DFT results

Compound & Space group & Case & Theory & Lattice parameter along the a axis [Å] & Unit cell dimension c [Å] & Shortest Er–Er distance [Å] \\
\hline
Y5ErO9 & P31m & middle pair & DFT-PBEsol & 6.296 & 11.54 & 5.755 \\